{"formula": "NiAl", "sg": "Pm-3m", "case": "Sn migration by the vacancy mechanism, on Al's site, paired with a vacancy of Al, rich limits set by the pure elements or spontaneous vacancies, ignoring other compounds", "xc": "PBEsol on r2SCAN geometries", "remark": "the same calculation in r2SCAN missed its lab check; an upper bound; diffusion in real samples may be far faster", "activation energy of diffusion with equilibrium vacancies (Ni-rich) [eV]": 2.59, "activation energy of diffusion with equilibrium vacancies (Al-rich) [eV]": 3.71}